DFT results

## coherently strained Pt on V(110)
rev-vdW-DF2 results
remark: the same calculation in r2SCAN+rVV10 missed its lab check on wetting; the program warned about an electronic state
monolayer binding energy per adatom, relative to atoms in vacuum, for the first ML (> 0 if bound): 6.91 eV